Calculated properties

Formula & Space group & System & Method & Remark & V/N [Å³/atom] \\
\hline
NaLaTe2 & R-3m & - & r2SCAN+D4 & - & 34 \\
CuAlSn2O6 & R3 & at 4 GPa & DFT-HSE06 & - & 11 \\
tetragonal ScGaAl₂N₄ & P-42m, No. 111 & - & MACE-MPA-0 (machine-learned potential) & - & 12 \\
monoclinic SnSi & Cm, No. 8 & - & DFT-PBEsol & doubtful: it relaxed to a cell whose proportions differ from the given one's by over 8% & 27 \\
Cu10AgAu & C2/m & - & EAM (force field) & - & 13 \\
Hf2FeCu & Fm-3m & - & AM05 & - & 16 \\
Lu2CuAl3 & Cm & - & MACE-MPA-0 (machine-learned potential) & - & 19 \\
TaW4 & R-3m & -1% biaxial strain in the (11-20) plane & PET-OMAD-S (machine-learned potential) & - & 16 \\
orthorhombic AlB₂As₃ & Imm2, No. 44 & - & DFT-PBEsol & - & 16 \\
orthorhombic K₂TlI₃ & Immm, No. 71 & - & DFT-r2SCAN & - & 44 \\
rhombohedral Ba₂CoGa & R3m, No. 160 & - & rev-vdW-DF2 & - & 34 \\
hexagonal Cu₆SnGe & P-6m2, No. 187 & - & DFT-HSE06 & - & 14 \\